ZrS$_{2}$ (P6$_{3}$mc) (-4.5% biaxial strain parallel to (0001)) was studied in HSE06+D3, where its out-of-plane strain ε$_{⊥}$ for the (0001) orientation equals 1.885 %. Within r2SCAN meta-GGA, In4Al2AsSb5 (P3m1) (+2% biaxial strain in the (0001) plane) is found to have an out-of-plane strain ε$_{⊥}$ for the (0001) orientation of -1.157 %. Within r2SCAN meta-GGA, YGaH$_{6}$ (R-3m) (+1% biaxial strain parallel to (0001)) is found to have an out-of-plane strain ε$_{⊥}$ for the (0001) orientation of -0.430 %. Rb2AgRhH6 (P-3m1) (-3% biaxial strain in the (0001) plane) was studied in r2SCAN meta-GGA, where its out-of-plane strain ε$_{⊥}$ for the (0001) orientation equals 0.068 %. ZrSiC$_{2}$ (P3m1) (-2.4% biaxial strain parallel to (0001)) was studied in r2SCAN meta-GGA, where its out-of-plane strain ε$_{⊥}$ for the (0001) orientation equals 2.225 %. WSTe (R3m) (-0.5% biaxial strain parallel to (0001)) was studied in r2SCAN+D3(BJ), where its out-of-plane strain ε$_{⊥}$ for the (0001) orientation equals 0.289 %. Within r2SCAN meta-GGA, 2H-NiBaO3 (No. 194) (+2% biaxial strain in the (0001) plane) is found to have an out-of-plane strain ε$_{⊥}$ for the (0001) orientation of -0.506 %. ordered CaS$_{0.5}$Se$_{0.5}$ (R-3m) (-1.5% biaxial strain parallel to (0001)) was studied in r2SCAN meta-GGA, where its out-of-plane strain ε$_{⊥}$ for the (0001) orientation equals 1.042 %. Within r2SCAN meta-GGA, AuZn$_{5}$ (P-62m) (-1.5% biaxial strain parallel to (0001)) is found to have an out-of-plane strain ε$_{⊥}$ for the (0001) orientation of 1.602 %. HgZnSSe (R3m) (-0.5% biaxial strain parallel to (0001)) was studied in r2SCAN meta-GGA, where its out-of-plane strain ε$_{⊥}$ for the (0001) orientation equals 0.382 %. AgAlS$_{2}$ (R-3m) (+2% biaxial strain parallel to (0001)) was studied in r2SCAN meta-GGA, where its out-of-plane strain ε$_{⊥}$ for the (0001) orientation equals -0.540 %. InGaAl2N4 (R3m) (-1.2% biaxial strain in the (0001) plane) was studied in r2SCAN meta-GGA, where its out-of-plane strain ε$_{⊥}$ for the (0001) orientation equals 0.521 %. TeS$_{2}$ (R-3m) (-2% biaxial strain parallel to (0001)) was studied in HSE06+D3, where its out-of-plane strain ε$_{⊥}$ for the (0001) orientation equals 1.151 %. Sn3S5Se (P31m) (-0.75% biaxial strain in the (0001) plane) was studied in r2SCAN+D3(BJ), where its out-of-plane strain ε$_{⊥}$ for the (0001) orientation equals 0.581 %. ScCu2GaO4 (P-3m1) (+2.25% biaxial strain in the (0001) plane) was studied in r2SCAN meta-GGA, where its out-of-plane strain ε$_{⊥}$ for the (0001) orientation equals -1.077 %. Mg$_{2}$Y$_{2}$LuIn (P-3m1) (+0.75% biaxial strain parallel to (0001)) was studied in r2SCAN meta-GGA, where its out-of-plane strain ε$_{⊥}$ for the (0001) orientation equals -0.177 %.